| crystal | space group | theory | result |
|---|---|---|---|
| C14H8N2O6U | P-1, triclinic | r2SCAN+rVV10 | average Bader volume per N atom 14.0 Å3; average Bader volume per H atom 6.3 Å3; average Bader volume per U atom 15.3 Å3; average Bader volume per C atom 9.7 Å3; average Bader volume per O atom 16.1 Å3 |
| Fe7Si4O16 | P2_1/c, monoclinic | r2SCAN+U shifted to the HSE06 gap | long-wavelength limit of the optical refractive index n∞ 1.91; high-frequency relative permittivity 3.63; n at 589 nm 1.95; long-wavelength Δn 0.020; birefringence at a wavelength of 589 nm 0.051; lowest photon energy with direct absorption coefficient α_dir ≥ 1 μm⁻¹ 2.04 eV |